When zinc-blende CdS in F-43m is calculated with DD-RSH-CAM, the calculated smallest direct gap is 2.599 eV. Experimentally, CdS (F-43m) has a band gap of 2.37 eV (zincblende).
We ran HSEsol on BaAl₂Ga₂O₇ in P6₃/m (at 4.5 GPa) and found that its calculated smallest direct gap is 6.088 eV, its shear modulus (Hill average) is 85.56 GPa, its Young's modulus (Hill average) is 222.6 GPa, its elastic constant C11 is 298.0 GPa, its elastic constant C12 is 149.6 GPa and its elastic constant C13 is 106.7 GPa.
We ran GLLB-SC on Hf3ZrS8 in R-3m (+2.4% uniaxial strain along [1-100]) and found that its calculated smallest direct gap is 2.125 eV.
When SbCl₅ (antimony pentachloride) in P6₃/mmc (at 1 GPa) is calculated with HSE06+D3, the calculated smallest direct gap is 2.975 eV.